Simulation summary

- TaNb3C2N2 (Cm): PET-OMat-S (machine-learned potential) compression modulus 233 GPa
- CdSnH₃F₃ (Pmmm): SevenNet-l3i5 (machine-learned potential) compression modulus 31 GPa